r2SCAN run on Rb2Ti6O13 (space group C2/m), V_O^{×} defect (site 3 of 7), 42-atom host supercell finished: mean radial shift ⟨Δr⟩ of the defect's first neighbours (negative if inward) = 0.186 Å, largest displacement magnitude among host-lattice atoms = 0.198 Å